Calculated properties

HCOOH* → CHOH* + O* on Ru(10-15) with 2.4 nm⁻² of preadsorbed N,N'-dimethylacetamidinate, 1.69 nm² cell, Me-amd: N,N'-dimethylacetamidinate / optB88-vdW//rev-vdW-DF2 (remark: the same calculation in rev-vdW-DF2 missed its lab check on clean surfaces' barriers; any barrier to entering the layer is left out) / transition-state energy relative to the gas-phase reactant: -0.17 eV
bond-breaking step CH3OH* → CH2OH* + H* on chlorine-precovered iridium (111), 7.8 Cl nm⁻², cell cross-section 1.03 nm^2 / rev-vdW-DF2 (remark: this method missed its lab check on clean surfaces' barriers; the barrier may be too high, as the path starts above the reactants' lowest state; the layer rearranges into a higher form than its reference, and a lower one may exist; the search may have missed a lower arrangement of the layer) / transition-state energy relative to the gas-phase reactant: 0.47 eV / ETS(covered) − ETS(clean), both relative to the gas phase: 0.46 eV